First-principles data

compound	system	theory	remark	log10 of the uptake rate on Ru(0001) over that on SiO2 (150 °C)	log10 of the uptake rate on Ru(0001) over that on SiO2 (250 °C)	log10 of the uptake rate on Ru(0001) over that on SiO2 (350 °C)
pristine Ru(0001) compared to a-SiO2 with a surface OH density of 4.1 per nm²	initial uptake of tetrakis(dimethylamido)titanium after the inhibitor bis(dimethylamino)dimethylsilane (100 Pa; a layer with a one-molecule gap in each cell wherever it stays), precursor partial pressure 10 Pa	transition-state theory on optB88-vdW//r2SCAN+rVV10 (no better than guessing on published processes)	r2SCAN+rVV10 missed its lab check on sticking probabilities; first steps on ideal surfaces, not a film's selectivity; one patch of a glass that a learned potential made; the slab has a lower form; this approach missed its lab check on selectivity; uptake on Ru(0001) may be too high; uptake on SiO2 may be too high	-2.2	-3.8	-4.7